Within r2SCAN+rVV10, NbTe4 [P4/ncc] is found to have an average Bader volume per Nb atom of 14.9 Å³ and an average Bader volume per Te atom of 33.3 Å³.
Cs2Sn2Se3 [P-1] was studied in r2SCAN+rVV10, where its average Bader volume per Cs atom equals 39.8 Å³, its average Bader volume per Sn atom equals 33.7 Å³ and its average Bader volume per Se atom equals 38.9 Å³.
Within r²SCAN, tetragonal La2NiPd3Sb4 [P-4m2, #115] is found to have an average Bader volume per La atom of 23.4 Å³, an average Bader volume per Ni atom of 16.2 Å³, an average Bader volume per Pd atom of 21.0 Å³ and an average Bader volume per Sb atom of 24.5 Å³.
Within r²SCAN, rhombohedral Ba2SrUO6 [R-3, #148] is found to have an average Bader volume per Ba atom of 24.9 Å³, an average Bader volume per Sr atom of 16.2 Å³, an average Bader volume per U atom of 13.9 Å³ and an average Bader volume per O atom of 15.7 Å³.
perovskite lutetium manganite was studied in r2SCAN+U, where its average Bader volume per Lu atom equals 11.5 Å³, its average Bader volume per Mn atom equals 7.7 Å³ and its average Bader volume per O atom equals 12.0 Å³.
CaAl2GeO6 [C2/c] was studied in r²SCAN, where its average Bader volume per Ca atom equals 12.4 Å³, its average Bader volume per Al atom equals 3.4 Å³, its average Bader volume per Ge atom equals 8.1 Å³ and its average Bader volume per O atom equals 15.8 Å³.
Within r²SCAN, tetragonal Sr2ScO3Cl [P4/nmm, #129] is found to have an average Bader volume per Sr atom of 17.2 Å³, an average Bader volume per Sc atom of 8.4 Å³, an average Bader volume per O atom of 15.4 Å³ and an average Bader volume per Cl atom of 28.5 Å³.
trigonal AgGa8Al6 [P-3, #147] was studied in r²SCAN, where its average Bader volume per Ag atom equals 25.9 Å³, its average Bader volume per Ga atom equals 21.5 Å³ and its average Bader volume per Al atom equals 12.2 Å³.
Within r2SCAN+rVV10, rhombohedral Tl4CePu3S8 [R-3m, #166] is found to have an average Bader volume per Tl atom of 30.5 Å³, an average Bader volume per Ce atom of 20.2 Å³, an average Bader volume per Pu atom of 20.6 Å³ and an average Bader volume per S atom of 28.9 Å³.
Within r²SCAN, InGa3N4 [P3m1] is found to have an average Bader volume per In atom of 14.1 Å³, an average Bader volume per Ga atom of 9.6 Å³ and an average Bader volume per N atom of 14.0 Å³.
rhombohedral Fr2TiTe3O12 [R-3m, #166] was studied in r²SCAN, where its average Bader volume per Fr atom equals 35.9 Å³, its average Bader volume per Ti atom equals 6.8 Å³, its average Bader volume per Te atom equals 8.4 Å³ and its average Bader volume per O atom equals 13.6 Å³.
Within r2SCAN+rVV10, tetragonal La3AuN [P4/mbm, #127] is found to have an average Bader volume per La atom of 24.0 Å³, an average Bader volume per Au atom of 38.9 Å³ and an average Bader volume per N atom of 14.8 Å³.
tetragonal FeNi4Cu3 [I4/mmm, #139] was studied in r²SCAN, where its average Bader volume per Fe atom equals 10.2 Å³, its average Bader volume per Ni atom equals 11.2 Å³ and its average Bader volume per Cu atom equals 10.9 Å³.
Within r2SCAN+U, Li4PuO4 [C2/m] is found to have an average Bader volume per Li atom of 3.5 Å³, an average Bader volume per Pu atom of 15.6 Å³ and an average Bader volume per O atom of 18.8 Å³.
Within r²SCAN, tetragonal La2AuO2 [I4/mmm, #139] is found to have an average Bader volume per La atom of 20.4 Å³, an average Bader volume per Au atom of 37.8 Å³ and an average Bader volume per O atom of 13.7 Å³.
monoclinic Mg4PdGa [C2/c, #15] was studied in r²SCAN, where its average Bader volume per Mg atom equals 8.9 Å³, its average Bader volume per Pd atom equals 38.2 Å³ and its average Bader volume per Ga atom equals 47.6 Å³.
Within r²SCAN, FrK2Sc(PO4)2 [P-3m1] is found to have an average Bader volume per Fr atom of 34.5 Å³, an average Bader volume per K atom of 18.3 Å³, an average Bader volume per Sc atom of 8.4 Å³, an average Bader volume per P atom of 2.7 Å³ and an average Bader volume per O atom of 15.6 Å³.
Within r²SCAN, rock-salt praseodymium(III) nitride [Fm-3m, #225] is found to have an average Bader volume per Pr atom of 18.5 Å³ and an average Bader volume per N atom of 17.0 Å³.
monoclinic KGaBr3 [P21/m, #11] was studied in r2SCAN+rVV10, where its average Bader volume per K atom equals 22.2 Å³, its average Bader volume per Ga atom equals 16.7 Å³ and its average Bader volume per Br atom equals 42.7 Å³.
Within r2SCAN+rVV10, tetragonal uranium nitride bromide [P4/nmm, #129] is found to have an average Bader volume per U atom of 18.7 Å³, an average Bader volume per N atom of 12.0 Å³ and an average Bader volume per Br atom of 29.2 Å³.
monoclinic RbLiYCl5 [C2/c, #15] was studied in r2SCAN+rVV10, where its average Bader volume per Rb atom equals 28.9 Å³, its average Bader volume per Li atom equals 3.8 Å³, its average Bader volume per Y atom equals 13.8 Å³ and its average Bader volume per Cl atom equals 36.4 Å³.
Within r2SCAN+rVV10, orthorhombic Ba2ZnBiAs [Cmc21, #36] is found to have an average Bader volume per Ba atom of 30.4 Å³, an average Bader volume per Zn atom of 20.4 Å³, an average Bader volume per Bi atom of 47.7 Å³ and an average Bader volume per As atom of 40.5 Å³.
Within r²SCAN, CoNi2Zn4 [I4/mmm] is found to have an average Bader volume per Co atom of 12.7 Å³, an average Bader volume per Ni atom of 12.7 Å³ and an average Bader volume per Zn atom of 13.0 Å³.
Within r²SCAN, trigonal Hf3ZrN2 [P-3m1, #164] is found to have an average Bader volume per Hf atom of 17.4 Å³, an average Bader volume per Zr atom of 15.7 Å³ and an average Bader volume per N atom of 12.1 Å³.